crystal, symmetry, case, functional, remark, result
TiV₃Mo₄Pd₄, I4mm, -, PBEsol, -, DOS within ~0.4 eV of E_F 0.815 states/eV per atom; G_Hill 81.21 GPa; E_Hill 217.2 GPa; ΔH_mix relative to VMoPd (P4/nmm) and TiMoPd (P4/nmm) -4.465 meV atom⁻¹; polycrystalline Poisson's ratio ν (Hill average) 0.337; longitudinal sound speed in the polycrystalline material 5.860 km s⁻¹
In₂Ga₂Al₃As₇, Cm, "Sb_{As} (site 3 of 4), site fraction 1/14", CAM-B3LYP, -, calculated widest gap in the density of states around E_F 3.858 eV; calculated HOMO-LUMO energy gap ΔE_HL 3.858 eV
LaCuZnGa₂, I-4m2, -, PBEsol, -, DOS within ~0.4 eV of E_F 0.439 states/eV per atom
TaV₃Te₈, R-3m, "two-dimensional crystal, number of layers: 2", LDA, -, DOS within ~0.2 eV of E_F 0.393 states/eV per atom; degree of spin polarisation around E_F 3.40 %; maximum local spin moment 1.359 μB
MgRhF₆, R-3, "Bi_{Rh}, site fraction 1/4", HSE06, doubtful, calculated HOMO-LUMO energy gap ΔE_HL 1.429 eV; cell spin magnetic moment 2 μB
RbAg₃Br₆, P1, -, PET-MAD-S 1.6 (machine-learned potential), -, E_form -0.80 eV atom⁻¹
HfTaNbN₃, P3m1, "Va_{Hf}× (site 2 of 2), periodic cell with 48 atoms", HISS, -, DOS within ~0.4 eV of E_F 0.184 states/eV per atom
Sc₄Pt₂Ag, R-3m, -, r2SCAN, -, cell parameter a 4.664 Å; lattice constant c 22.41 Å; calculated density 8.001 g/cm³; average nearest-neighbor distance 2.778 Å; shortest interatomic distance 2.737 Å
(1 0 0)-oriented TaIrNiZn surface, I-4m2, t_film = 3.9 Å, r2SCAN, -, E_vac − E_F 4.30 eV
Mg₅SbZn₃S₉, P1, dopant pair: middle, r2SCAN, -, calculated HOMO-LUMO energy gap ΔE_HL 0.822 eV
YSc2Al, P4/mmm, "neutral Al vacancy, 32-atom cell, from the pure elements", LDA+SOC, -, E_f 3.26 eV
CuSiO3, Pmma, "Li substituting for Si, 12.5% Li", LDA+U, "not the ground state; doubtful: the moment doesn't fit the electron count, so bands are partly filled on this k-mesh", cell spin magnetic moment 6.855 μB; maximum local spin moment 0.679 μB
Li₂MgZnN₂, R3m, "Zn_{N}× (next to 4 Li, 3 Mg and 1 Zn), periodic cell with 24 atoms", PBEsol, doubtful, cell spin magnetic moment 0.458 μB; maximum local spin moment 0.065 μB
CdHg₂Zn₃Te₆, Cm, "Va_{Hg}× (site 2 of 2), 36-atom cell, chemical potentials of the pure elements", PET-OMAD-S+D3(BJ) (machine-learned potential), -, E_f 1.31 eV
(1 0 1)-oriented La₃Ta₂N₆ surface, I4/mmm, t_film = 7.9 Å, HISS, -, calculated min. direct gap 0.308 eV
(11-20)-oriented InB₂P₂As surface, P3m1, t_film = 7.0 Å, r2SCAN+SOC, doubtful: it includes the strain energy of another functional's geometry, E_surf 0.45 J m-2
Co₂Ni₃Pt₅Cu₆, P1, -, HSE06, doubtful: it includes the strain energy of another functional's geometry, E_form -0.17 eV atom⁻¹
α-Nb₂C, Pnma, "Sc_{Nb} (site 2 of 2), site fraction 1/16", r2SCAN+SOC, -, DOS within ~0.4 eV of E_F 0.499 states/eV per atom
NbMoPt₁₄, P4/mmm, "Va_{Pt}× (site 3 of 5), periodic cell with 32 atoms", r2SCAN, -, DOS within ~0.4 eV of E_F 0.963 states/eV per atom
BaSb₂O₄, C2/m, -, HSE06+D3(BJ), -, calculated electronic band gap 4.07 eV
Sb₆S₃Se₂Te₄, Cm, -, PET-OMAD-S+D3(BJ) (machine-learned potential), -, G_Hill 19.18 GPa; E_Hill 50.25 GPa; polycrystalline Poisson's ratio ν (Hill average) 0.310
Sn5STe4, R-3m, "(11-20) surface, 8.8 Å film", LDA, -, calculated electronic band gap 0.58 eV
Ni₃In, P6₃/mmc, "Sn_{Ni}, site fraction 1/18", HISS, doubtful, cell spin magnetic moment 8.696 μB
(1 1 0)-oriented DyTl surface, Pm-3m, t_film = 8.0 Å, PBEsol, -, E_surf 0.67 J m-2